First-principles data

Crystal & Symmetry & System & Functional & Result \\
\hline
bronze-phase TiO2 & - & +2.4% equibiaxial strain in (001) & GFN1-xTB (tight binding) & total energy per atom referenced to zero strain 10.29 meV atom⁻¹; half-trace of the in-plane stress tensor (compression negative) 6.107 GPa \\
hexagonal Ag3Cd & P6_3/mmc, no. 194 & -1% [11-20] uniaxial strain & PET-OMat-S (machine-learned potential) & total energy per atom referenced to zero strain 0.312 meV atom⁻¹; σ (uniaxial, tension positive) -0.571 GPa \\
trigonal ZrMoCN & P3m1, no. 156 & +1.12% [11-20]/[1-100] shear strain & SevenNet-l3i5 (machine-learned potential) & total energy per atom referenced to zero strain 0.394 meV atom⁻¹; tangential stress 0.950 GPa \\
trigonal EuAl2Si2 & P-3m1, no. 164 & uniaxial [0001] strain of +1.5%, laterally clamped & PET-OMat-S (machine-learned potential) & total energy per atom referenced to zero strain 1.461 meV atom⁻¹; σ (uniaxial, tension positive) 1.466 GPa \\